r2SCAN run on BaNb2O6 (space group Pmma), (001) surface, ending in half a plane of O over O finished: scalar surface stress ½ Tr f (positive if tensile) = 2.1 N/m
r2SCAN with HSE06 band edges run on LaCuSe2 (space group P21/c), interstitial Se (Se_i), under the most favorable growth conditions for the defect (remark: further charges may be stable) finished: formation energy with the Fermi level at midgap = 1.53 eV
HSE06 run on rhombohedral Bi2Te3, vacancy on the Te sublattice (VTe), Wyckoff position 6c at (0, 0, 0.21) (remark: further charges may be stable) finished: (0/2+) level relative to the valence band maximum = 0.61 eV, (0/2+) level's depth below the conduction band minimum = 0.26 eV
DD-RSH-CAM run on HgCdTe2 (space group P-4m2), Te on Hg's site (remark: further charges may be stable) finished: (+/2+) level relative to the valence band maximum = 0.24 eV, (+/2+) level's depth below the conduction band minimum = 0.72 eV, (0/+) level relative to the valence band maximum = 0.41 eV, donor ionization energy (0/+) = 0.55 eV
r2SCAN+rVV10 run on RbTl2IrBr8 (space group P2/m) finished: calculated band gap with SOC = 0.00 eV
r2SCAN run on zincblende Si0.5Ge0.5 (space group F-43m), Sn–Sn complex (SnGe–SnGe), atomically ordered alloy (remark: Sn_Ge–Sn_Ge(0) can rearrange into a lower defect; Sn_Ge(0) can rearrange into a lower defect) finished: E_bind for (Sn_Ge-Sn_Ge)^0 formed from Sn_Ge^0 + Sn_Ge^0 (> 0 is attractive) = -0.02 eV
HSE06 run on Si, S–Zn complex (SSi–ZnSi) (remark: shallow levels aren't counted) finished: maximum stable charge = 1 e, lowest stable charge state = 0 e
r2SCAN run on (0001)-oriented NiAs-type TiSe surface (space group P63/mmc), terminated by a half-occupied layer of Se over Ti finished: atom-projected moment m of the Ti atoms closest to the surface = 0.82 Bohr magnetons
r2SCAN with HSE06 band edges run on Li2Mg2(SO4)3 (space group Pbcn), vacancy on the Mg sublattice (VMg), under the most favorable growth conditions for the defect finished: formation energy with the Fermi level at midgap = -0.32 eV
r2SCAN run on (101)-oriented RbF·H2O surface (space group Pnma), terminated by F over RbH2, from the bulk band edges finished: IP = 7.36 eV
CCSD(T) embedded in RPA+ run on ZnS, Mg diffusing interstitially, zinc-blende, q = +2 (remark: this method missed its lab check) finished: energy barrier for migration in three dimensions = 0.94 eV
HSE06 run on (100)-oriented CrCl2 surface (space group Pnnm), terminated by Cl over Cr, from the bulk band edges finished: IP = 7.24 eV
r2SCAN run on (010)-oriented wurtzite-derived Zn3WN4 surface, terminated by Zn2N2 over ZnWN finished: change in distance of the outermost N atoms from the slab midplane on relaxation = -0.04 Å, change in distance of the outermost Zn atoms from the slab midplane on relaxation = -0.31 Å
DD-RSH-CAM run on K2LiAlP2 (space group Ibam), Ba on K's site (remark: further charges may be stable) finished: (0/+) level relative to the valence band maximum = 2.61 eV, donor ionization energy (0/+) = 0.51 eV
r2SCAN with HSE06 band edges run on Hg2ZnS3 (space group Cmc21), antisite S on the Hg sublattice (SHg) (remark: further charges may be stable) finished: (+/2+) level relative to the valence band maximum = 0.23 eV, (+/2+) level's depth below the conduction band minimum = 1.03 eV, (0/+) level relative to the valence band maximum = 0.55 eV, donor ionization energy (0/+) = 0.71 eV
r2SCAN+rVV10 with HSE06 band edges run on defect chalcopyrite CdAl2Te4 (space group I-4), antisite Cd on the Al sublattice (CdAl), Wyckoff position 2c at (0, 0.5, 0.25) (remark: further charges may be stable) finished: emission FWHM at 300 K for electron capture in charge state 0 = 0.28 eV
r2SCAN+rVV10 with HSE06 band edges run on AgGaTeSe (space group Cc), vacancy on the Ga sublattice (VGa) (remark: further charges may be stable) finished: (3−/2−) level relative to the valence band maximum = 1.07 eV, (3−/2−) level's depth below the conduction band minimum = 0.22 eV
r2SCAN+U run on (110)-oriented MnAlCrO4 surface (space group Imma), terminated by a half-occupied layer of Mn over 2 O, from the bulk band edges finished: electron affinity = 2.19 eV
r2SCAN with HSE06 band edges run on ordered Sr0.5Ca0.5O (space group I41/amd), substitutional Li on the Sr site (LiSr), under the most favorable growth conditions for the defect (remark: further charges may be stable) finished: formation energy with the Fermi level at midgap = 0.09 eV
HSE06 run on ordered Cd0.75Zn0.25Se (space group P-43m), substitutional Al on the Zn site (AlZn) finished: (0/+) level relative to the valence band maximum = 1.68 eV, donor ionization energy (0/+) = 0.02 eV
r2SCAN+rVV10 run on In2TeSe2 (space group I41md), neutral vacancy on the Se sublattice (VSe), selenium chemical potential at its upper limit finished: unrelaxed E_form = 2.94 eV, change in total magnetization = 0.0 Bohr magnetons
HSE06 run on Mg2CdS3 (space group Fdd2), (010) surface, ending in MgCdS2 over S, from the bulk band edges finished: electron affinity = 3.52 eV
r2SCAN+rVV10 run on (11-2)-oriented In2Se5 surface (space group C2/m), terminated by Se over In finished: calculated band gap energy at the crystal face = 1.06 eV
r2SCAN+U run on (011)-oriented marinite Li2Mn(SO4)2 surface, terminated by O over Li, O, S and O finished: atom-projected moment m of the Mn atoms closest to the surface = 4.19 Bohr magnetons